orthorhombic NiAg3La2 in Pmm2, #25; r²SCAN; volume: 23.5 Å³/atom
MoIr3O8 in R-3, neutral O vacancy (next to 2 Ir and 1 Mo), 24-atom cell; LDA; density of states within about 0.4 eV of the Fermi level: 0.401 states/eV per atom
tetragonal PtTa2 in I4/mcm, #140; PBEsol; density of states within about 0.4 eV of the Fermi level: 0.751 states/eV per atom
monoclinic CdAg4Ge2S7 in Cc, #9; LDA; calculated widest gap near the Fermi level: 0.501 eV; calculated gap between filled and empty levels: 0.501 eV
monoclinic wolframite-type WCuO4 (010) in P2/c, #13, slab thickness = 16.6 Å; PBEsol (remark: not the ground state; doubtful: two programs disagree under PBEsol); density of states within about 0.2 eV of the Fermi level: 0.356 states/eV per atom; spin polarisation near the Fermi level: -62.00 %; largest spin moment on one atom: 0.648 μB
monoclinic ordered Ag2Zn0.5Cd0.5AlTe4 in C2, #5; LDA (remark: doubtful: it includes the strain energy of another functional's geometry); energy of mixing from Ag2ZnAlTe4 and Ag2CdAlTe4 in the I-4 structure: 0.846 meV/atom
V3Cr2Al2 in R-3m; PBEsol+DMFT; largest lasting moment of a d shell in the paramagnet: 0.828 μB; largest instantaneous moment of a d shell: 2.199 μB
hexagonal RhTiAs (10-10) in P-62m, #189, slab thickness = 16.7 Å; r²SCAN+SOC; work function: 3.90 eV
tetragonal GaRhZr4 (100) in I422, #97, slab thickness = 9.9 Å; LDA; work function: 3.13 eV
trigonal Zn2Hg3CdS6 in P3m1, #156; r²SCAN; formation energy: -0.55 eV/atom
HfTi2C in Cmmm, neutral Hf vacancy, 36-atom cell; SG4; density of states within about 0.4 eV of the Fermi level: 0.945 states/eV per atom
tetragonal Bi4Ti (100) in P4/mcc, #124, slab thickness = 13.9 Å; PBEsol; work function: 4.38 eV
monoclinic AgCuK4Sb2 in C2/m, #12; SevenNet-l3i5 (machine-learned potential); transverse speed of sound in a polycrystal: 1.425 km/s; elastic Debye temperature: 146.1 K
monoclinic AlNaSe2 (010) in C2/c, #15, slab thickness = 8.8 Å; PBEsol; electron affinity: 3.15 eV
TiMoSe4 in Cm, sheet, 2 layers; r²SCAN+D3(BJ)-ATM; work function: 5.83 eV
rhombohedral Ni3PtO6 in R3, #146, neutral missing oxygen atom (site 2 of 2), supercell of 40 atoms; r²SCAN0; calculated widest gap near the Fermi level: 1.743 eV; calculated gap between filled and empty levels: 1.743 eV; net spin moment of the cell: 0.000 μB; largest spin moment on one atom: 1.779 μB